According to r²SCAN, LiSrBr3 (R3c) has a formation energy of -2.1 eV per atom.